RuFrCl4F2 (space group P-1, #2)
functional: r2SCAN
remark: not the ground state; doubtful: the cell and its end members may not have kept one structure
enthalpy of mixing ΔH_mix from the R-3 end members FrRuF6 and FrRuCl6: 15.96 meV per atom

FrRuCl2F4 (space group P-1)
functional: MS-PBEl
remark: not the ground state; doubtful: the cell and its end members may not have kept one structure
enthalpy of mixing ΔH_mix from the R-3 end members FrRuF6 and FrRuCl6: 3.763 meV per atom